DFT results

DFT-r2SCAN predicts that Ga₂Cu₂Hf (space group P4/nmm) has an electronic DOS at the Fermi energy of 0.36 per eV per atom.

DFT-r2SCAN predicts that Ir₆MnV₃ (space group P2₁/m) has an electronic DOS at the Fermi energy of 0.58 per eV per atom.

DFT-r2SCAN gives Pd₆RhMg (space group P4/mmm) an electronic DOS at the Fermi energy of 0.92 per eV per atom.

DFT-r2SCAN predicts that Al₅O₈ (space group P6₃mc) has an electronic DOS at the Fermi energy of 0.34 per eV per atom.

DFT-r2SCAN predicts that Al₃Zn₄AgBa₂ (space group P-4m2) has an electronic DOS at the Fermi energy of 0.40 per eV per atom.

DFT-r2SCAN predicts that NiCoV₂ (space group P4/mmm) has an electronic DOS at the Fermi energy of 0.86 per eV per atom.

DFT-r2SCAN predicts that Ba2AuSn3 (space group Fmmm) has an electronic DOS at the Fermi energy of 0.22 per eV per atom.

DFT-r2SCAN predicts that MoPt3 (space group P4/mmm) has an electronic DOS at the Fermi energy of 0.73 per eV per atom.